Computed values

DFT (r2SCAN) gives the Zr_Ga–O_i pair in beta-Ga2O3 (charge -1, on the Ga site with 6 O at 1.94 to 2.07 Å) (remark: such values missed their lab check) an initial-state O 1s binding-energy shift from the perfect crystal (one atom 1.0 Å from the defect's centre) of -2.07 eV, an initial-state O 1s binding-energy shift from the perfect crystal (mean over 2 atoms 1.9 Å from the defect's centre) of -1.08 eV, an initial-state O 1s binding-energy shift from the perfect crystal (one atom 2.4 Å from the defect's centre) of -0.22 eV, an initial-state O 1s binding-energy shift from the perfect crystal (one atom 2.6 Å from the defect's centre) of -0.23 eV, an initial-state O 1s binding-energy shift from the perfect crystal (one atom 2.8 Å from the defect's centre) of -0.99 eV and an initial-state O 1s binding-energy shift from the perfect crystal (one atom 3.1 Å from the defect's centre, the lower in value of 2 sorts there) of -0.62 eV.

r2SCAN on HSE06 geometries predicts that Ta_Al in wurtzite AlN in P6_3mc, No. 186 (charge -1, spin 3/2, about Cs symmetry, nucleus: Al with 4 N at 1.86 to 1.95 Å, 2.93 Å from the atom with the most spin, mean of 2 alike) (remark: sensitive to the k-mesh) has a quadrupole coupling eQVzz/h of ²⁷Al of -4.62 MHz and a net spin on the atom (in its Voronoi cell) of 0.136 electrons.

PBEsol on HSE06 geometries gives a Si dangling bond (backed by three Si) with added O (charge -1; 0.1 Å into the amorphous HfO2 from the interface; nearest its centre are O at 0.8 Å, Si at 0.8 Å and Si at 2.5 Å) in a stack of HfO2-on-silicon system with (001) substrate orientation (remark: atoms' shifts narrowly missed their lab check; one small model of the interface) an initial-state O 1s binding-energy shift caused by the defect (one atom 3.2 Å from the defect's centre, the lower in value of 2 sorts there) of -0.38 eV, an initial-state O 1s binding-energy shift caused by the defect (one atom 3.2 Å from the defect's centre, the higher in value of 2 sorts there) of -0.30 eV, an initial-state Si 2p binding-energy shift caused by the defect (one atom 3.7 Å from the defect's centre) of -0.10 eV, an initial-state O 1s binding-energy shift caused by the defect (one atom 3.9 Å from the defect's centre) of -0.07 eV, an initial-state O 1s binding-energy shift caused by the defect (one atom 4.0 Å from the defect's centre) of -0.13 eV and an initial-state Hf 4f binding-energy shift caused by the defect (one atom 4.0 Å from the defect's centre) of -0.20 eV.

HSE06-D3(BJ)//r2SCAN+rVV10 gives the reaction Cr* + F* + Hacac(g) → Cr(acac)* + HF(g) at a top Cr atom (originally bonded to 5 F) on fivefold site on the (01-12) surface of CrF3 (1.27 nm² cell) (remark: not checked against measurements) a reaction energy of the ligand's uptake of -1.16 eV.

DFT (r2SCAN) predicts that an In atom (bonded to 4 O and 1 H; to 4 O without the defect; 2.02 Å from the defect) at interstitial H (charge -1; as H on metal; nearest metals Ga at 1.6 Å, In at 2.0 Å, In at 3.3 Å, Ga at 3.4 Å and Ga at 3.5 Å) in amorphous InGaO_x (In/Ga = 1/5) (remark: such values missed their lab check, which had only other elements; a learned potential made the glass; usually not the lowest form at this charge) has a quadrupole coupling C_Q of ¹¹⁵In of -283 MHz and a field-gradient asymmetry η of 0.33.

DFT (r2SCAN) gives amorphous Ti47N33O20 with one Ti atom replaced by Mg (mean over sites) (remark: not checked against measurements; a learned potential made the glass) a substitution energy (against bulk Mg and bulk Ti) of 1.47 eV.

r2SCAN+rVV10//rev-vdW-DF2 predicts that CH3I adsorbed on Si-terminated Mo5Si3(110) (remark: the same calculation in rev-vdW-DF2 missed its lab check on binding energies) has a harmonic free energy of adsorption at 10 Pa (200 °C) of 0.15 eV, a harmonic free energy of adsorption at 10 Pa (300 °C) of 0.37 eV and a harmonic free energy of adsorption at 10 Pa (400 °C) of 0.60 eV.

HISS predicts that Au_Hf in ordered Hf0.5Zr0.5O2 in Pc, No. 7 (net spin 1 μB at charge -4 and 0 μB at charge -5, in a metastable form at charge -4) (remark: one charge is never the lowest (negative U); it has rearranged away from the named sites; an unsure charge correction; this method missed its lab check) has a transition level above valence band (-4/-5) of 4.40 eV and a transition level below conduction band (-4/-5) of 2.10 eV.

rev-vdW-DF2 gives the reaction AlH2Cl* → AlH2* + Cl* on Al-terminated D023-ZrAl3(110) a Al-Cl distance in the transition state (breaking bond) of 2.98 Å, a magnitude of the transition state's imaginary frequency (rigid slab) of 83 cm-1, a net Bader charge on the adsorbate in the transition state of -1.29 e and a zero-point correction to the forward barrier of -0.03 eV.

DD-r2SCAN predicts that Ag_Zr in monoclinic ZrO2 in P2_1/c, No. 14 (net spin 0 μB at charge +1 and 1 μB at charge 0) (remark: the same atoms are lower as another defect; the spin is unsure; one charge is never the lowest (negative U); such values missed their lab check) has a relaxation energy (charge 0, from the geometry of charge +1) of 1.47 eV.

DFT-LDA predicts that wurtzite ZnO with substitutional Na on 8.33% of cations, charge-compensated by O vacancies on 4.17% of the O sublattice (stress-free, one quasi-random Zn44Na4O46 cell) (remark: not checked against measurements) has an electromechanical coupling kt² of 8.0 %.

ωB97M-V/C-PCM//B3LYP-D4 predicts that the aqueous cleavage of the Ge-Ge bond of Ge(GeH3)(OH)2-GeH3 (a cluster model of germanium) by HF (4 further explicit waters, etchant at 1 mol/L, an alternative to the lowest path found, associative path) (remark: this method missed its lab check; the vibrations don't confirm a saddle; ωB97M-V's barriers for Ge and SiGe are far above those from measured etch rates) has a Gibbs energy barrier at 25 °C (largest rise from the reactants or any minimum reached first) of 143.8 kJ/mol.

DFT (r2SCAN) gives a freestanding 5.1-nm-thick (0001)-oriented thin film of Ti in P6_3/mmc, No. 194 (22 atomic layers, 300 K, current along [1-100]) (remark: not checked against measurements; magnetic here, unlike the bulk, perhaps spuriously; functionals differ widely on its moments) a ballistic conductance per width of 37.9 G₀/nm, a ballistic conductance per cross-sectional area of 0.576 ×10¹⁵ S/m², a ratio to the bulk's ballistic conductance per area of 0.968, a ratio to the bulk's conductivity (at the same constant relaxation time) of 0.898 and a share of the ballistic conductance in the better-conducting spin channel of 50 %.

ωB97M-V//ωB97X-D3(BJ) predicts that the vapor-phase conversion of RuH2(O)F2 and SiH4 into RuH3(O)F and SiH3F by exchange of ligands has a Eckart tunneling factor at the highest transition state (100 °C) of 1, a Eckart tunneling factor at the highest transition state (200 °C) of 1, a Eckart tunneling factor at the highest transition state (300 °C) of 1 and a Eckart tunneling factor at the highest transition state (400 °C) of 1.

r2SCAN+rVV10 gives the etch step (*O)3SiF + HF(g) + HF(g) → (*O)2SiF2 + *OH + HF(g) (HF breaking the Si-O back bond, with a second HF as the proton's relay) on α-cristobalite SiO2(101) with 4.9 single silanols per nm² (1.63 nm² cell) (remark: this method missed its lab check on barriers) an activation barrier (from the adsorbed state) of 1.44 eV, a transition-state energy (relative to the separated reactants) of 0.12 eV and a reverse barrier (from the adsorbed products) of 0.50 eV.

rev-vdW-DF2 gives the band of the Hf-N stretch of NH bonded to C and Hf (mixed with the skeletal bend at CH bonded to two C; bend of NH bonded to C and Hf; the higher in wavenumber of 2 such; one mode per cell) at the reacting site after the step OH* + aniline → NHPh* + H2O on hydroxylated monoclinic HfO2(-111) slab carrying 2.3 bridging and 2.3 terminal OH groups per square nanometer (1.3 nm² cell) (remark: such values missed their lab check in r2SCAN+rVV10; the product may have lower forms) a harmonic wavenumber of 581 cm-1.

G0W0@ωB97X-D3(BJ)//ωB97X-D3(BJ) gives gaseous ZnH(hmds) (name: (bis(trimethylsilyl)amido)hydridozinc) a binding energy of occupied level 1 (counted from the highest, with levels of like energy grouped) of 8.9 eV.

DD-r2SCAN predicts that Al on La's site next to N on O's site in hexagonal La2O3 in P-3m1 (in its lowest form at each charge) (remark: its two charges lie on unlike sites or axes; not checked against measurements) has a transition level above valence band (+4/+2) of 2.22 eV, a pressure coefficient of the transition level's height above the valence band (+4/+2) of -30 meV/GPa and a pressure coefficient of the transition level's depth below the conduction band (+4/+2) of 33 meV/GPa.

hybrid DFT (HSE06) predicts that O-deficient, C-doped tetragonal ZrO2 (P42/nmc) with 3.12% C on anion sites and 3.12% compensating vacancies on O sites (stress-free, Zr32C2O60 cell) (remark: not checked against measurements) has a shortest edge of the pseudocubic cell of 5.089 Å, a middle edge of the pseudocubic cell of 5.095 Å and a longest edge of the pseudocubic cell of 5.155 Å.

G0W0@ωB97X-D3(BJ)//ωB97X-D3(BJ) predicts that gaseous Ni(allyl)(hfac) (name: (allyl)(hexafluoroacetylacetonato)nickel) (remark: not checked against measurements) has a binding energy of occupied level 13 (counted from the highest, with levels of like energy grouped) of 14.7 eV, a binding energy of occupied level 14 (counted from the highest, with levels of like energy grouped) of 14.8 eV, a binding energy of occupied level 15 (counted from the highest, with levels of like energy grouped) of 15.1 eV, a binding energy of occupied level 16 (counted from the highest, with levels of like energy grouped) of 15.4 eV, a binding energy of occupied level 17 (counted from the highest, with levels of like energy grouped) of 15.6 eV and a binding energy of occupied level 18 (counted from the highest, with levels of like energy grouped) of 15.8 eV.

RPBE gives Co diffusion along the coincidence interface of Cu(111) with N-terminated wurtzite AlN(000-1) (matched at 13:9 surface cells, rotated by 13.9°, AlN strained by -2.2% and -2.2%) (remark: the same calculation in r2SCAN missed its lab check; an idealized interface; the cell's two interfaces act on each other across the thin layer) an energy of the substitutional Co above the most stable state of Co there of 0.00 eV, an energy of the pair of substitutional Co and a vacancy on Cu sites above the most stable state of Co there of 0.14 eV and an energy of the Co interstitial or interstitialcy above the most stable state of Co there of 0.18 eV.

transition-state theory on PBEsol with r2SCAN+rVV10's prefactor gives an isolated Pt atom on a single MoTe2 layer (remark: the same calculation in r2SCAN+rVV10 missed its lab check on barriers) a rate per path of hopping in the easiest direction (25 °C) of 4.2 s⁻¹, a rate per path of hopping in the easiest direction (100 °C) of 1100 s⁻¹, a rate per path of hopping in the easiest direction (250 °C) of 600000 s⁻¹ and a rate per path of hopping in the easiest direction (400 °C) of 2e+07 s⁻¹.

RPBE//r2SCAN+rVV10 gives the etch step (*Si)(*SiF)2SiF + F2(g) → (*Si)(*SiF)SiF2 + *SiF2 (F2 breaking the Si-Si chain bond) on Si(110) with a single fluorine atom chemisorbed on each first-layer silicon atom (1.25 nm² cell) (remark: not checked against measurements) an adsorption energy before reaction (negative if bound) of 0.10 eV.

HISS gives an Si2=N• dangling bond near the Si3N4/polar GaN interfaces (3.3 Å into the amorphous Si3N4 from interface 1, the Ga face, (0001), of GaN against Si3N4, total charge 0, reaction: N• + H2 → N-H + H) (remark: one path at one site in one model; not checked against measurements) an energy of the initial state relative to the neutral dangling bond alone and H2 in the gas of 0.43 eV, an energy of the transition state relative to the neutral dangling bond alone and H2 in the gas of 0.81 eV, an energy of the final state relative to the neutral dangling bond alone and H2 in the gas of -0.17 eV and a reaction energy from separated reactants to separated products of -0.34 eV.